Compound	Space group	Case	Theory	Result
Mo₃ReS₈	#44	(010) biaxial strain, ε = -1.5%	r2SCAN+rVV10	computed bandgap energy 0.00 eV
rhombohedral MgO$_{2}$Zn	R$\bar{3}$m	(0001) in-plane biaxial strain of -0.5%	PBE+D3(BJ)	mean atomic volume 9.5 Å^3/atom